Calculated properties

[r2SCAN] Nb2Fe3Ir (P63/mmc): shear modulus G = 81 GPa, elastic modulus (E) = 214 GPa
[r2SCAN] Fe4Co (I4/mmm): shear modulus G = 93 GPa, elastic modulus (E) = 240 GPa
[r2SCAN] Nb5N6 (P63/mcm), (11-22)-oriented surface: specific surface energy = 2.1 J m-2
[r2SCAN] MnSn2O6 (Pbcn) (remark: the magnetic order is undecided): net magnetization = 0.3 μB/atom
[r2SCAN] La3Au4Si4 (Immm): electrical resistivity due to phonon scattering at 300 K in the direction of highest conductivity, calculated with r²SCAN = 38.03 uOhm cm
[r2SCAN] Sc4TiN5 (R-3m): calculated density = 4.53 g/cm^3, energy relative to competing phases = 5 meV per atom, cohesive energy per atom = 6.61 eV/atom, density of states at the Fermi level = 0.15 per eV per atom
[HSE06] Sc2SiTe (R-3m): computed band gap E_g = 0.0 eV
[r2SCAN] HfZrO4 (P-4m2): cell volume per atom = 11 Å³/atom
[r2SCAN] Cs2Zn3S4 (Ibam), (123)-oriented surface: specific surface energy = 0.3 J m-2
[PBEsol] Li4NpO5 (I4/m), temperature: 300 (remark: without scattering by spins): largest eigenvalue of the κ_l tensor at 300 K (Peierls–Boltzmann equation, DFT-PBEsol) = 4.12 W m-1 K-1, average κ_L at 300 K without isotope scattering (PBEsol, phonon BTE) = 3.81 W m-1 K-1, κ_L along a at 300 K (PBEsol, phonon BTE) = 3.63 W m-1 K-1, lattice thermal conductivity along the b axis at 300 K from the Boltzmann transport equation with PBEsol = 3.63 W m-1 K-1, lattice thermal conductivity κ_l parallel to c at T = 300 K from Boltzmann transport calculations with the PBEsol functional = 4.12 W m-1 K-1
[r2SCAN] Ba3NiO4 (R-3c): cell volume per atom = 18 Å³/atom
[r²SCAN+rVV10] Ag6MnCl12 (R-3), (2-1-13)-oriented surface: specific surface energy = 0.3 J m-2
[an optimally tuned hybrid (PBE-based)] Cu2InAlSe3S (P1): optimally tuned short-range exact-exchange fraction = 26.1 %, spread of the Wannier function used for tuning = 4.30 Å²
[r2SCAN] LaTiN2 (Pmmn): calculated density = 6.37 g/cm^3, energy relative to competing phases = 22 meV per atom, cohesive energy per atom = 6.26 eV/atom, density of states at the Fermi level = 0.39 per eV per atom
[r²SCAN+rVV10] Tl3AsS3 (R3m): bulk modulus B = 26 GPa
[r²SCAN, with independent particles] Sr2GaIrO6 (C2/m): imaginary refractive index k of the film at 365 nm = 0.49, thin-film refractive index (n) at λ = 365 nm = 1.88
[r²SCAN+rVV10] CuHg2BSe4 (I-4): cell volume per atom = 22 Å³/atom
[r2SCAN] Mn6Zn2CN (P4/mmm) (remark: the magnetic order is undecided): net magnetization = 0.6 μB/atom
[a fit to the RPA's screening (on r²SCAN's bands)] GaO (Imm2): screening wavenumber = 1.26 Å⁻¹
[r2SCAN] LaAgOSe (P4/nmm): a-axis lattice thermal conductivity at 300 K (r2SCAN, phonon BTE) = 2.34 W m-1 K-1, b-axis κ_l at T = 300 K obtained by solving the BTE with the r²SCAN functional = 2.34 W m-1 K-1, phonon thermal conductivity along the c axis at 300 K from r2SCAN Boltzmann transport calculations = 0.61 W m-1 K-1, thermal-conductivity-weighted median phonon mean free path at 300 K from r2SCAN BTE calculations = 3.2 nm, average LTC at 300 K excluding isotope scattering, from r2SCAN Boltzmann transport calculations = 1.77 W m-1 K-1, four-phonon scattering fraction for heat-carrying modes at 300 K from the Boltzmann transport equation with r2SCAN = 15.1 %
[phonons at Γ and the response to a field (r²SCAN)] PtGeTe (P213): static permittivity entered in the AMSET transport calculation = 32.8, effective phonon energy for polar optical scattering = 24 meV
[HSE06] CaPbTi2O6 (Amm2): formation enthalpy = -2.8 eV/atom
[r²SCAN+rVV10] Hf5ZnSb3 (P63/mcm): shear modulus G = 78 GPa, elastic modulus (E) = 196 GPa
[r²SCAN+rVV10] Ba(O2)2 (C2/c), (010) surface: E_vac − E_F = 4.7 eV